Computed values

Calculations on the (010) surface plane of Cu5Ag (Amm2, orthorhombic) (5.3 Å film) with EAM (force field) yield a surface energy σ of 1.29 J m⁻².
Calculations on Pb2Sn2TiTa11 (C2, monoclinic) with r2SCAN yield a theoretical density of 14.86 g/cm³, an average nearest-neighbor distance of 2.725 Å, a length of lattice vector a of 12.96 Å, a cell parameter along the b axis of 7.505 Å, a lattice parameter c of 7.541 Å and a β (conventional cell) of 124.9 °.
Calculations on Pd12TaY3 (P4/mmm, tetragonal) with r²SCAN+SOC yield a D(E) averaged from about 0.4 eV below to about 0.4 eV above E_F of 0.262 states/eV per atom.
Calculations on LaSrSi4 (I-4m2, tetragonal) with PBEsol (remark: without LO-TO splitting) yield a highest optical phonon frequency at Γ of 454 1/cm.
As measured, Ba5Ta4O15 (P-3m1) has a band gap of 4.06 eV (undoped). Calculations on Hf substituting for Ta (3-fold site) in Ba5Ta4O15 (P-3m1) (1 in 4) with optB86b-vdW yield a calculated widest DOS gap near the Fermi level E_F of 2.885 eV and a calculated HOMO-LUMO energy gap ΔE_HL of 0.000 eV.
With r2SCAN, we obtain for a neutral boron self-interstitial in Rh6Mn2B (Fm-3m, cubic) (36-atom cell) a maximum change in position of a host atom of 0.219 Å.
Calculations on Sn3AsTe2 (I4/mmm, tetragonal) with HSE06 yield a calculated electronic band gap of 0.00 eV.
Calculations on a two-dimensional crystal of Zr2HfS6 (P-31m, trigonal) (3 layers) with rev-vdW-DF2 yield a calculated minimum direct band gap of 1.428 eV.